Computed values

With r²SCAN, we obtain for Cs₃PuO₄(OH)₂·H₂O (space group P2₁/c) a modulus of rigidity of 9.1 GPa, an elastic modulus (E) of 24.5 GPa, a Poisson's ratio of 0.34, a density ρ of 5.10 g/cc, a bulk modulus −V(∂P/∂V) of 25.0 GPa and an AU of 0.26.
Calculations on Zr2Sn (space group Pnma) with r²SCAN yield a modulus of rigidity of 52.5 GPa, an elastic modulus (E) of 136 GPa, a Poisson's ratio of 0.30, a density ρ of 7.46 g/cc, a bulk modulus −V(∂P/∂V) of 111 GPa and an AU of 0.53.
With r²SCAN, we obtain for Ca3CuAl3Ge2 (space group P-62m) a modulus of rigidity of 53.5 GPa, an elastic modulus (E) of 126 GPa, a Poisson's ratio of 0.18, a density ρ of 3.74 g/cc, a bulk modulus −V(∂P/∂V) of 65.0 GPa and an AU of 0.18.
Calculations on Co₂ErSi₂ (space group I4/mmm) with r²SCAN yield a modulus of rigidity of 111 GPa, an elastic modulus (E) of 271 GPa, a Poisson's ratio of 0.22, a density ρ of 8.01 g/cc, a bulk modulus −V(∂P/∂V) of 164 GPa and an AU of 0.16.
Calculations on PtCoNd₂O₆ (space group P2₁/c) with r²SCAN+U yield a modulus of rigidity of 56.6 GPa, an elastic modulus (E) of 154 GPa, a Poisson's ratio of 0.36, a density ρ of 8.62 g/cc, a bulk modulus −V(∂P/∂V) of 180 GPa and an AU of 0.44.
With r²SCAN+rVV10, we obtain for C₉H₁₀HoNO₉ (space group P-1) a modulus of rigidity of 13.3 GPa, an elastic modulus (E) of 33.1 GPa, a Poisson's ratio of 0.24, a density ρ of 2.51 g/cc, a bulk modulus −V(∂P/∂V) of 17.8 GPa and an AU of 3.8.
Calculations on Mn₁₂Er₂P₇ (space group P-6) with r²SCAN yield a modulus of rigidity of 78.9 GPa, an elastic modulus (E) of 183 GPa, a Poisson's ratio of 0.16, a density ρ of 6.88 g/cc, a bulk modulus −V(∂P/∂V) of 88.5 GPa and an AU of 0.06.
With r²SCAN, we obtain for Ru₃Ba₆O₁₂Cl₂ (space group P-3m1) a modulus of rigidity of 24.4 GPa, an elastic modulus (E) of 64.5 GPa, a Poisson's ratio of 0.32, a density ρ of 5.21 g/cc, a bulk modulus −V(∂P/∂V) of 59.9 GPa and an AU of 1.5.